With r²SCAN+rVV10, we obtain for a top Mn atom (originally bonded to 5 Cl) carrying 2 NH2 (the surface has 2 Cl fewer) on (10-14) surface of MnCl$_2$ (1.58 nm² cell) a Bader partial charge on the manganese atom of 1.40 e, a sum of the Bader charges of the ligands of -1.22 e, an outward displacement of the Mn atom of -0.08 Å, a shortest Mn-surface bond distance, d$_{min}$ of 2.47 Å and a remaining surface coordination of the Mn atom, ligands excluded of 2.